Computed values

Rb2K2OBr2 in I4/mmm by DFT-PBEsol (remark: doubtful) -> static ε_r 8.4
MgC2 in C2/m by DFT-PBEsol -> static ε_r 12.7
Na3LuCl6 in R3 by DFT-PBEsol -> static ε_r 6.4
Mg2GeSe4 in I-42m by DFT-r2SCAN -> static ε_r 7.4
MgZrIrIn in F-43m, [110] axis strained by +3%, remaining dimensions unchanged by DFT-r2SCAN -> static ε_r 39.2
NaLiZnSiSe4 in Pc by DFT-PBEsol -> static ε_r 8.3
Ga2Se2Te in I4_1md, (100) plane strained biaxially by +4.5% by DFT-r2SCAN -> static ε_r 8.7
Li2InAlS4 in I-4 by DFT-PBEsol -> static ε_r 7.6